Simulation summary

an O vacancy with added 2 H near the interface of amorphous HfO2 on amorphous InGa3Zn2O8, 2.0 Å into the amorphous HfO2 from interface 1 by HSE06 (remark: one site in one model) → total spin moment in charge state +2 0.00 μB